r2SCAN+rVV10 run on monoclinic Sr₂B₂O₅ (001) with an α-SrTa₂O₆ (100) overlayer finished: work of separation per unit area = 1.48 J m⁻², shortest interatomic distance across the interface = 2.24 Å, interface dipole Δ = 1.96 eV
r2SCAN+rVV10 run on hexagonal SrP (101̄0) with an orthorhombic Ca₂SnO₄ (010) overlayer finished: work of separation per unit area = 1.47 J m⁻², shortest interatomic distance across the interface = 2.28 Å, interface dipole Δ = 1.61 eV
r2SCAN+rVV10 run on bixbyite Lu₂O₃ (100) with a 4H SiC (112̄0) overlayer finished: work of separation per unit area = 1.86 J m⁻², shortest interatomic distance across the interface = 1.63 Å, interface dipole Δ = 0.45 eV
r2SCAN+rVV10 run on 4H SiC (101̄0) with a zircon TbVO₄ (110) overlayer finished: work of separation per unit area = 1.89 J m⁻², shortest interatomic distance across the interface = 1.64 Å, interface dipole Δ = -0.40 eV